When orthorhombic CS2 [Pbcn] (P = 1.5 GPa) is calculated with HISS, the theoretical Eg^dir is 3.992 eV and the directionally averaged hole effective mass (harmonic mean) is 0.913 m₀.
We ran MS2 on MoPd [Pm-3m] (remark: doubtful: it includes the strain energy of another functional's geometry) and found that its ΔE relative to Pmma is 514.3 meV/atom.
When orthorhombic Cs2Te3 [Cmc21] (uniaxial strain ε = +1% along [100]) is calculated with PBEsol, the atomic volume is 43 Å³/atom.
We ran r2SCAN on MgHg3SeTe3 [R3m] and found that its elastic tensor component C44 is 12.09 GPa, its Poisson's ratio (Voigt–Reuss–Hill average) is 0.345, its aggregate compressional wave velocity VP is 2.978 km s⁻¹, its transverse wave speed cT in a polycrystalline solid is 1.447 km s⁻¹ and its Debye temperature from elastic constants is 150.6 K.
We ran r2SCAN on KBe2BO3Br2 [R32] and found that its E_f is -2.5 eV/atom.
When cubic NbHf3N [Pm-3m] is calculated with PET-OMat-S (machine-learned potential), the aggregate compressional wave velocity VP is 4.749 km s⁻¹, the transverse wave speed cT in a polycrystalline solid is 2.633 km s⁻¹ and the Debye temperature from elastic constants is 335.4 K.
When Ca2HfFeO6 [Fm-3m] is calculated with PBEsol, the density of electronic states g(E) within roughly 0.2 eV on either side of the Fermi level is 0.343 states/eV per atom, the spin polarization near the Fermi level is -100 %, the polycrystalline shear modulus in the Voigt-Reuss-Hill approximation is 78.47 GPa, the Young's modulus E in the Hill approximation is 207.4 GPa, the elastic tensor component C11 is 395.4 GPa and the elastic tensor component C12 is 93.04 GPa.
We ran MEAM (force field) on tetragonal Ni2Pt5 [I4/mmm] (uniaxial strain ε = +0.5% along [110]) and found that its E(ε) − E(0) is 0.178 meV/atom and its σ_uniaxial (tensile > 0) is 0.820 GPa.
When trigonal VHf2S5Te [P3m1] (at the lattice parameters of Hf2TaS5Te) is calculated with PBEsol+DMFT, the largest long-lived d-shell local moment in the paramagnetic state is 1.192 μB, the largest instantaneous d-electron local moment is 1.994 μB and the quasi-particle mass in units of the bare band mass is 2.075.
We ran PBEsol on Y2WMoSi2C [Cm] (+1% uniaxial strain along [001]) and found that its atomic volume is 17 Å³/atom.
We ran LAK on rhombohedral MnNiCa3O6 [R-3c] (under biaxial strain of -3.6% in the (11-20) plane) (remark: not the ground state) and found that its magnetic moment is 0.5 μB/atom.
When triclinic Mg4SiGe3P2As6 [P1] (uniaxial strain ε = -1.5% along [001]) is calculated with PBEsol, the atomic volume is 23 Å³/atom.
We ran PBEsol+DMFT on BaPdO3 [P63/mmc] and found that its largest long-lived d-shell local moment in the paramagnetic state is 0.042 μB and its largest instantaneous d-electron local moment is 1.105 μB.
When hexagonal RuCoTa [P63/mmc] is calculated with r2SCAN+rVV10, the density of electronic states g(E) within roughly 0.2 eV on either side of the Fermi level is 0.600 states/eV per atom.
When hexagonal Ni5Ir [P-62m] (under biaxial strain of -0.75% in the (0001) plane) is calculated with LDA, the E(ε) − E(0) is 1.788 meV/atom and the mean biaxial stress (tension positive) is -3.849 GPa.
We ran vdW-DF2 on cubic NbBaO3 (P = 2 GPa) and found that its Poisson's ratio (Voigt–Reuss–Hill average) is 0.271, its aggregate compressional wave velocity VP is 6.668 km s⁻¹, its transverse wave speed cT in a polycrystalline solid is 3.740 km s⁻¹ and its Debye temperature from elastic constants is 507.1 K.